Calculated properties

Q: What does r2SCAN+rVV10 give for a pseudomorphic Pt film on Fe(100) (3-ML overlayer) (remark: the program warned about an electronic state)?
A: The workfunction is 5.78 eV, the minimum interatomic distance between the first monolayer and substrate Fe is 2.57 Å, the Bader atomic charge averaged over the first layer is -0.45 e, the unsigned Hirshfeld spin moment per atom in the outermost layer is 0.40 Bohr magnetons and the εd − EF (top layer) is -2.18 eV.

Task: estimate the RPBE on rescaled r2SCAN geometries result for a free-standing [10-10] nanowire (d = 0.61 nm) of hexagonal Ru (ruthenium) (P63/mmc) (10-atom repeat unit) (remark: this method missed its lab check on elements' work functions).
Answer: WF 4.12 eV

Q: What does r2SCAN+rVV10 give for Pd adatom on free-standing DV-graphene with 4 rim C atoms exchanged for O (adsorption minimum, periodically repeated 70-atom sheet)?
A: The vacuum level on the atom's side minus Fermi level is 3.76 eV.

Task: estimate the rev-vdW-DF2 result for CH3 adsorbed on Ni(111) (slab area 0.85 × 10⁻¹⁴ cm² per cell).
Answer: work function at a coverage of 5.9 per nm² 4.02 eV, Bader net charge per adsorbed species (mean) at 5.9/nm² -0.30 e, work function at a coverage of 7.1 per nm² 4.12 eV, Bader net charge per adsorbed species (mean) at 7.1/nm² -0.29 e, work function at a coverage of 8.3 per nm² 4.23 eV and Bader net charge per adsorbed species (mean) at 8.3/nm² -0.28 e

Q: What does rev-vdW-DF2 give for IrSi(011) (axes b < a < c), Si-terminated, with an atomic F adlayer (slab area 1.57 × 10⁻¹⁴ cm² per cell) (remark: the surface itself rearranges; may be far too high, as forms that rebuild the surface were set aside)?
A: The work function at a coverage of 7.6 per nm² is 6.93 eV and the Bader net charge per adsorbed species (mean) at 7.6/nm² is -0.84 e.

Task: estimate the r2SCAN+rVV10 result for one Ru atom on free-standing pristine graphene (where it lands, in a periodic sheet of 72 atoms).
Answer: vacuum level on the atom's side minus Fermi level 3.82 eV

Q: What does rev-vdW-DF2 give for an adlayer of CN on Mo(321) (1.11 nm² cell)?
A: The work function at a coverage of 0.9 per nm² is 4.54 eV, the Bader net charge per adsorbed species (mean) at 0.9/nm² is -1.45 e, the work function at a coverage of 2.7 per nm² is 4.72 eV, the Bader net charge per adsorbed species (mean) at 2.7/nm² is -1.45 e, the work function at a coverage of 5.4 per nm² is 4.91 eV and the Bader net charge per adsorbed species (mean) at 5.4/nm² is -1.35 e.

Q: What does rev-vdW-DF2 give for an adlayer of N(CH3)2 on Al-terminated Al3Ti(110) (1.4 nm² cell)?
A: The work function at a coverage of 5.7 per nm² is 3.31 eV, the work function at a coverage of 6.4 per nm² is 3.24 eV and the Bader net charge per adsorbed species (mean) at 6.4/nm² is -0.89 e.

Task: estimate the DFT (r2SCAN) result for a free-standing 0.92 nm diameter [100] nanowire of Cu (Fm-3m) (21 atoms per repeat) (remark: this method missed its lab check on elements' work functions).
Answer: WF 4.22 eV

Q: What does r2SCAN+rVV10 give for pseudomorphic Mg on bare MgO(100) (1 monolayer)?
A: The workfunction is 3.00 eV, the minimum interatomic distance between the first monolayer and substrate O is 2.28 Å and the unsigned Hirshfeld spin moment per atom in the outermost layer is 0.00 Bohr magnetons.

Task: estimate the rev-vdW-DF2 result for SiF adsorbed on Ir(111) (slab area 1.03 × 10⁻¹⁴ cm² per cell) (remark: the surface itself rearranges).
Answer: work function at a coverage of 11.6 per nm² 5.99 eV and Bader net charge per adsorbed species (mean) at 11.6/nm² 1.05 e

Q: What does rev-vdW-DF2 give for CoAl(110) (Al/Co termination) with a cyclopentadienyl adlayer (slab area 1.6 × 10⁻¹⁴ cm² per cell) (remark: lies above a mixture of thinner and denser layers in rev-vdW-DF2)?
A: The work function at a coverage of 3.8 per nm² is 3.90 eV and the Bader net charge per adsorbed species (mean) at 3.8/nm² is -0.93 e.

Task: estimate the rev-vdW-DF2 result for CH3C adlayer on the Al/Ni-terminated NiAl(110) surface (slab area 0.94 × 10⁻¹⁴ cm² per cell).
Answer: work function at a coverage of 1.1 per nm² 4.64 eV, Bader net charge per adsorbed species (mean) at 1.1/nm² -1.30 e, work function at a coverage of 2.1 per nm² 4.46 eV, Bader net charge per adsorbed species (mean) at 2.1/nm² -1.33 e, work function at a coverage of 3.2 per nm² 4.28 eV and Bader net charge per adsorbed species (mean) at 3.2/nm² -1.19 e

Q: What does rev-vdW-DF2 give for an adlayer of CH3O on Si-terminated ZrSi2(021) (axes c < a < b) (0.92 nm² cell)?
A: The work function at a coverage of 1.1 per nm² is 4.33 eV, the Bader net charge per adsorbed species (mean) at 1.1/nm² is -0.81 e, the work function at a coverage of 3.3 per nm² is 3.36 eV and the Bader net charge per adsorbed species (mean) at 3.3/nm² is -0.82 e.

Q: What does r2SCAN+rVV10 give for one Cd adatom on free-standing graphene with a V2(H)4 divacancy, i.e. one H bonded to each of the 4 rim atoms (adsorption minimum, periodically repeated 74-atom sheet)?
A: The vacuum level on the atom's side minus Fermi level is 4.34 eV.

Q: What does r2SCAN+rVV10 give for a full inhibitor layer of benzotriazole (bound by benzotriazole → C6H5N3*) on clean W(110) surface (1.48 nm² surface unit cell, packing density 2.0 molecules/nm²) (remark: sensitive to the site)?
A: The surface work function is 3.67 eV.